Simulation summary

orthorhombic Mg₆Zn₂Te₇Se [#44] by DFT (r2SCAN) => mean Se–neighbor distance (6 nearest neighbors) 2.973 Å
Li2Sb2SeS3 [P1] by DFT (PBEsol) => mean Se–neighbor distance (6 nearest neighbors) 2.768 Å